Computed values

Crystal & Case & Functional & Smallest interatomic distance between non-bonded adsorbate Cl and surface Al atoms [Å] \\
\hline
SiMe2Cl2 adsorbed on fluorinated α-Al2O3(0001), with 15.3 bridging F per nm² & adsorbed without dissociation, 0.73/nm² & r²SCAN+rVV10 & 3.81 \\